Pb3O4 [P42/mbc], (100) surface, ending in Pb (out of PbO2) over 2 O (out of PbO2) and Pb / DFT (r2SCAN) / mean in-plane tensile surface stress: 0.0 N/m